Simulation summary

When Mg on Ga's site next to Zn on Ga's site in wurtzite GaN in P63mc (net spin 1 μB at charge -1 and 0 μB at charge -2) is calculated with HISS (remark: the pair isn't bound at some charges; such values missed their lab check), the emission width at 0 K (electron capture at charge -1) is 0.46 eV and the emission width at 0 K (hole capture at charge -2) is 0.37 eV.
When an In atom (bonded to 2 O of the surface) of the adsorbed product of the step O-H* + InCp → O-In* + CpH on hydroxylated wurtzite ZnO(0001) (5.6 bridging OH/nm²) (areal coverage of 0.92 per square nanometer) is calculated with HSE06 ΔSCF on r²SCAN+rVV10 geometries (remark: its lab check passed, but had no case like this; the slab has an unscreened polarization field; the slab's own field lowers the top's lines by roughly 0.2 eV against the substrate's; its calibration, in a metal, may not carry over; the product may have lower forms), the core-level In 3d5/2 binding energy (from the vacuum level of the adsorbate-free surface, calibrated to one measured line) is 447.75 eV.
We ran TASK on r²SCAN geometries on InSb (F-43m) with Sn on 6.25% of the In sites (9.0×10²⁰ cm⁻³) (periodic array of neutral dopants, at the undoped r2SCAN+rVV10 lattice, no spin-orbit coupling) (remark: not checked against measurements) and found that its spectral weight kept by the unfolded band (at the Fermi surface) is 57 %, its share of the band on Sn (at the Fermi surface) is 13 % and its share of the band on the replaced atom before doping (at the Fermi surface) is 3.0 %.
When C replacing O in rutile SnO$_{2}$ in No. 136 (overall spin moment 0 μB when the defect charge is +4, 1 μB when it is +3, metastable arrangement when it is +3) is calculated with HSE06 hybrid DFT (remark: it has rearranged away from the named sites; one charge is never the lowest (negative U); the same atoms are lower as another defect; an unsure charge correction; from an extrapolated curve; such values missed their lab check), the relaxation energy (charge +3, from the geometry of charge +4) is 0.74 eV and the Huang Rhys factor (charge +3, from the geometry of charge +4) is 28.
We ran PBEsol on HSE06 geometries on Ge on Zr's site next to Ge on Zr's site in monoclinic ZrO2 in P21/c (charge +1, spin 1/2, about Ci symmetry, nucleus: Zr with 7 O at 2.02 to 2.72 Å, 2.72 Å from the atom with the most spin, mean of 2 alike) (remark: the isotropic part is numerically unsure by about 3 MHz; the isotropic part lacks core polarization) and found that its isotropic ⁹¹Zr hyperfine coupling a is 0.98 MHz.
In experiments on ZnS (phase not stated), the defect level below the conduction band is 140 meV (for I, donor). We ran HSE06 + a hydrogenic model with r²SCAN's band mass on I replacing S in zincblende ZnS in No. 216 (remark: the host's gap may be too narrow; this method missed its lab check) and found that its transition level above valence band (+1/0) is 3.34 eV and its transition level below conduction band (+1/0) is 0.04 eV.
We ran HISS on Nb replacing Mg in MgO in No. 225 (net spin moment: 1 μB for charge +2, 2 μB for charge +1) (remark: such values missed their lab check) and found that its vertical emission energy if radiative (electron capture at charge +2) is 2.29 eV, its vertical photoionization energy (electron release from charge +1) is 5.00 eV, its vertical emission energy if radiative (hole capture at charge +1) is 2.81 eV and its vertical photoionization energy (hole release from charge +2) is 5.52 eV.
We ran TASK on r²SCAN geometries on SiGe (F-43m) with V replacing 3.12% of the Ge atoms (7.3×10²⁰ cm⁻³) (ordered alloy, periodic dopants in charge state q = 0, undoped lattice parameters from r2SCAN, w/o SOC) (remark: not checked against measurements) and found that its magnetic moment per dopant is 2.78 μB, its magnetic moment on V is 2.32 μB and its magnetic moment on V's neighbors is -0.18 μB.
When one Cl atom replacing one O atom in amorphous In-Ga oxide (In:Ga atomic ratio 1:1) (O site originally coordinated by two Ga at 1.98 and 2.04 Å and two In at 2.16 and 2.54 Å) is calculated with HSE06 hybrid DFT (remark: a learned potential made the glass; not checked against measurements; one site in one model), the Fermi level, counted upwards from the conduction band minimum, at which the ion takes two electrons and parts into a neutral O vacancy and a distant ion (charge +1) is 1.20 eV.
When the neutral complex [MoO(C$_{3}$H$_{2}$O$_{4}$)(OH)(H$_{2}$O)$_{2}$] in water (octahedral, doublet, ligand bound by 2 carboxyl O; ligand, in any protonation state: malonate) is calculated with B3LYP-D4/C-PCM with 12 explicit outer waters, the mean bond length from Mo to the ligand's carboxyl O is 2.045 Å, the mean bond length from Mo to oxo is 1.675 Å, the mean bond length from Mo to hydroxide is 1.946 Å, the mean bond length from Mo to water is 2.217 Å, the number of hydrogen bonds donated to the outer waters is 5 and the number of hydrogen bonds accepted from the outer waters is 5.
When a V_O–NH complex near the m-HfO$_{2}$(001)/a-SiO$_{2}$ interface (at a depth of 2.0 Å in amorphous SiO$_{2}$ from interface 1) is calculated with HSE06 hybrid DFT (remark: one site in one model), the net spin moment (charge state +1) is 1 μB and the largest Hirshfeld spin of one atom, on N (charge state +1) is 0.79 μB.
We ran optB88-vdW//rev-vdW-DF2 on the reaction CH3N(CH3)CH2CHN(CH3)CH3* → CH3N(CH3)CH2CH* + N(CH3)2* on Ni/Si-terminated NiSi(010) (axes b < a < c) (remark: the same calculation in rev-vdW-DF2 missed its lab check) and found that its activation barrier from the adsorbed reactant is 0.69 eV.
We ran r²SCAN molecular dynamics on one impact of a neutral 50 eV Ar atom on m-HfO$_{2}$($\bar{1}$11) fluorinated to 18.3 F atoms/nm² (incident at 75° from the normal, on a line that passes 0.66 Å from F 1.8 Å above the top and 1.29 Å from F 1.0 Å above the top, slab at 0 K) (remark: not checked against measurements; one trajectory, not a mean) and found that its kinetic energy of the reflected Ar is 29.72 eV, its share of its energy that the reflected Ar keeps is 59.4 %, its exit angle of the reflected Ar (from the normal) is 73 degrees and its scattering angle of the reflected Ar (from its incident direction) is 33 degrees.
When the O atom (of those within 4 Å) whose 1s level changes most at an O vacancy (charge 0) in amorphous oxide with a metal composition of In:Ga:Zn = 3:1:1 is calculated with HSE06 ΔSCF on r²SCAN geometries (remark: not checked against measurements; a learned potential made the glass; some sites may ionize in a larger cell; some sites aren't minima in HSE06; some sites include a lasting rearrangement of the glass), the core-level O 1s binding-energy shift (relative to its element's mean in the defect-free film, mean over 31 sites) is 0.08 eV, the core-level O 1s binding-energy shift (relative to its element's mean in the defect-free film, lowest of 31 sites) is -0.63 eV, the core-level O 1s binding-energy shift (relative to its element's mean in the defect-free film, highest of 31 sites) is 0.78 eV, the scatter (1σ) of the core-level O 1s binding-energy shift (over 31 sites) is 0.42 eV, the core-level O 1s binding-energy shift (relative to its element's mean in the defect-free film, mean over the 3 sites where it's bonded to 2 In and 1 Ga) is -0.01 eV and the core-level O 1s binding-energy shift (relative to its element's mean in the defect-free film, mean over the 3 sites where it's bonded to 2 In, 1 Ga and 1 Zn) is 0.30 eV.
We ran r²SCAN ΔSCF on r²SCAN+rVV10 geometries on an O atom (bonded to C; O-C 1.14 Å; one of 5 alike) of intact adsorbed dicobalt hexacarbonyl tert-butylacetylene on unpassivated germanium (100) in the p(2×2) tilted-dimer structure (areal coverage of 0.78 per square nanometer) (remark: not checked against measurements; partly dissociated, with a bond stretched by over 18%) and found that its initial-state part of the O 1s shift (relative to O bonded to C in gaseous CCTBA) is 0.17 eV.
When Y replacing Zr in ZrSiO$_{4}$ in No. 141 (charge +1, spin 1, about C1 symmetry, nucleus: O with 1 Si at 1.66 Å and 2 Zr at 2.22 to 2.29 Å, 6.87 Å from the atom with the most spin) is calculated with DD-PBE0 on HSE06 geometries (remark: the sign means little, as η is near 1), the quadrupole coupling eQVzz/h of ¹⁷O is 4.20 MHz.